Simulation summary

B3LYP run on K4ZnP2 (space group R-3m, #166) finished: calculated band gap = 2.12 eV
HSE run on V3Zn2N(001) surface (space group P4_132, #213), 9.7 Å thick finished: calculated band gap = 0.00 eV
r²SCAN run on Ta2CN (space group P-3m1), F substituting for N, 1 in 8 finished: substitution energy = 0.30 eV
MS1 run on Pd2Ni (space group C2/m, #12) finished: calculated band gap = 0.00 eV
r²SCAN run on RhIn5 (space group I4/mcm, #140), Pb-for-In substitution (PbIn) (10-fold site), 1 out of 20 finished: lattice constant a = 7.067 Å, lattice constant c = 10.95 Å, mean distance from the doped site to its 2 nearest neighbours = 2.787 Å, change in volume per atom = 1.157 %
HSE run on Cu2Al, (10-10) film, about 11 Å thick ({211} on the underlying cubic axes) finished: calculated band gap = 0.00 eV
GGA-PBEsol run on W6CoNi3Al6 (space group P-6, #174) (remark: doubtful: the cell and its end members may not have kept one structure) finished: energy of mixing from W3Co2Al3 and W3Ni2Al3 in the P-62m structure = 1.488 meV/atom
GGA-PBEsol run on Ti3Se4 (space group P6_3/m, #176), C-for-Se substitution (CSe) (6-fold site), 1 out of 16 (remark: doubtful: the average over energy may be far from the value at the Fermi level itself, and can even change the other way) finished: density of states within about 0.4 eV of the Fermi level = 0.592 states/eV per atom
HSE run on In2NP (space group P3m1, #156), S-for-N substitution (SN) (site 2 of 4), 1 out of 12 finished: calculated gap between filled and empty levels = 0.000 eV
HSE run on In2Ga4PSb5 (space group P3m1, #156) (remark: doubtful: it includes the strain energy of another functional's geometry) finished: energy of formation = -0.18 eV per atom
r²SCAN run on La2Pd2Cu (space group C2/m, #12), Ag-for-Cu substitution (AgCu), 1 out of 6 finished: substitution energy = -0.23 eV
GGA-PBEsol run on CsRbAu2S4 (space group P4/m, #83) (remark: doubtful) finished: hole mass (harmonic mean over directions) = 0.783 m_e
GGA-PBEsol run on Ti6CoCu(100) surface (space group I4/mmm, #139), 4.2 Å thick finished: calculated band gap = 0.00 eV
GGA-PBEsol run on MnFeNi2(110) surface (space group Pmmm, #47), 6.0 Å thick (remark: not the ground state) finished: surface energy = 2.45 J/m²
GGA-PBEsol run on ZnCN2(110) surface (space group I-42d, #122), 12.4 Å thick finished: surface energy = 0.37 J/m²
GGA-PBEsol run on Sn2ZrTiO6 (space group I4mm) finished: volume = 13.4 Å³ per atom
ωB97X run on Sn6SiO8 (space group I-4m2, #119), Te-for-Sn substitution (TeSn), 1 out of 12 finished: calculated widest gap near the Fermi level = 6.334 eV, calculated gap between filled and empty levels = 6.334 eV
PET-OMat-S (machine-learned potential) run on Ta2WO6 (space group P4_2/mnm, #136) (remark: doubtful: it relaxed to a cell whose proportions differ from the given one's by over 8%) finished: lowest optical phonon at the zone centre (negative if imaginary) = 68.59 cm⁻¹
rSCAN run on Li2H6PtO6 (space group P-3, #147), Pb-for-Li substitution (PbLi), 1 out of 6 finished: net spin moment of the cell = 1 μB, largest spin moment on one atom = 0.197 μB
PET-MAD-S 1.6 (machine-learned potential) run on Ca2Cu3Al (space group P63/mmc) finished: volume = 18.1 Å³ per atom
MACE-MPA-0 (machine-learned potential) run on YScO3 (space group Pmn21) finished: energy of formation = -3.53 eV per atom
GGA-PBEsol run on MgRh2Zn2, (100) slab, thickness t ≈ 14 Å (ordered-cell indices), In substitution at the outermost Zn sites finished: work function = 4.17 eV
LDA run on spinel MnNi2O4 (remark: doubtful) finished: density of states within about 0.4 eV of the Fermi level = 0.828 states/eV per atom, spin polarisation near the Fermi level = 11.46 %, largest spin moment on one atom = 2.565 μB
r2SCAN+D3(BJ) run on Ti2PdN(11-20) surface (space group R-3m, #166), 4.4 Å thick finished: surface energy = 2.60 J/m²
vdW-DF-C09 run on Ta2W4Mo (space group Cm), (010) surface, 11.2 Å film (remark: doubtful: it includes the strain energy of another functional's geometry) finished: surface energy = 3.68 J/m²
r2SCAN+SOC run on Ag2Cu7(110) surface (space group I4/mmm, #139), 7.7 Å thick finished: density of states within about 0.2 eV of the Fermi level = 0.300 states/eV per atom
GGA-PBEsol run on Ir2CoZn (space group P4mm) finished: bulk modulus = 242 GPa
LDA run on SbAsTe3 (space group C2/m), sheet, 1 layer finished: electron affinity = 4.26 eV
SCAN run on Ba4Si2Te7S (space group Pm) (remark: doubtful: it includes the strain energy of another functional's geometry) finished: energy of formation = -1.31 eV per atom
HSE run on Y3Se2 (space group R-3c, #167) finished: density of states within about 0.2 eV of the Fermi level = 0.613 states/eV per atom
PET-OMAD-S (machine-learned potential) run on Mg4NbRh5(101) surface (space group P4/mmm, #123), 12.2 Å thick finished: surface energy = 1.97 J/m²
GGA-PBEsol run on Co2AgCu (space group R-3m), (11-20) surface, 5.2 Å film finished: work function = 4.45 eV